Calculated properties

With PBEsol, we obtain for the Ba-Ca-Hg compound BaCaHg (space group I4mm) (wavelength: 532, thickness: 10) a lowest plasma energy E_p over electric-field directions of 3.41 eV, a spectral reflectance at 532 nm of 59 %, a −ε_1/ε_2 at 532 nm of 0.74, a CIE 1976 lightness (L*) of 82, a color coordinate a* of 1 and a colour coordinate b* of 4.
Calculations on rhodium iridium oxide (RhIrO4) (space group P21/c) (wavelength: 633, thickness: 200) with PBEsol yield a lowest plasma energy E_p over electric-field directions of 3.14 eV, an ω_p,mid/ω_p,max (principal values) of 0.93, a spectral reflectance at 633 nm of 25 %, a −ε_1/ε_2 at 633 nm of 0.00, a CIE 1976 lightness (L*) of 60 and a color coordinate a* of -3.
Calculations on PdAsS (space group Pmn21) (wavelength: 517, thickness: 200) with r2SCAN yield a lowest plasma energy E_p over electric-field directions of 3.67 eV, a spectral reflectance at 517 nm of 47 %, a −ε_1/ε_2 at 517 nm of 0.00, a CIE 1976 lightness (L*) of 72, a color coordinate a* of -3 and a colour coordinate b* of -4.
Calculations on cesium rubidium iodide (CsRbI3) (space group Cm) with r2SCAN+rVV10 yield a lowest plasma energy E_p over electric-field directions of 0.01 eV, a solar absorptance α_s (flat surface) of 66 %, a −ε_1/ε_2 at 633 nm of 0.00 and a spectral reflectance at 633 nm of 36 %.
With PBE, we obtain for Ni3GaAl3Si2 (space group I-4m2) (wavelength: 633, thickness: 10) a lowest plasma energy E_p over electric-field directions of 6.30 eV, an optical transmission window width above the lowest-energy plasmon of 0.00 eV, a spectral reflectance at 633 nm of 28 %, a −ε_1/ε_2 at 633 nm of 0.00, a CIE 1976 lightness (L*) of 66 and a color coordinate a* of 3.
With r2SCAN, we obtain for the Li-Zn-Ga compound Li4Zn3Ga (space group P-4m2) a lowest plasma energy E_p over electric-field directions of 6.39 eV, a solar absorptance α_s (flat surface) of 21 %, a −ε_1/ε_2 at 800 nm of 3.95, a spectral reflectance at 800 nm of 91 %, a visible light transmittance of a film 10 nm thick of 67 % and a difference in reflectivity between polarization directions at a wavelength of 800 nm of 3 points.
With r2SCAN, we obtain for CsMg2Bi2 (space group I4/mmm) (wavelength: 1550, thickness: 10) a lowest plasma energy E_p over electric-field directions of 1.98 eV, an optical transmission window width above the lowest-energy plasmon of 0.00 eV, a spectral reflectance at 1550 nm of 27 %, a −ε_1/ε_2 at 1550 nm of 0.00, a CIE 1976 lightness (L*) of 60 and a color coordinate a* of 10.
With PBEsol, we obtain for As3P (space group R3m) (wavelength: 633, thickness: 10) a lowest plasma energy E_p over electric-field directions of 2.69 eV, an ω_p,mid/ω_p,max (principal values) of 0.99, a spectral reflectance at 633 nm of 67 %, a −ε_1/ε_2 at 633 nm of 0.00, a CIE 1976 lightness (L*) of 85 and a color coordinate a* of 3.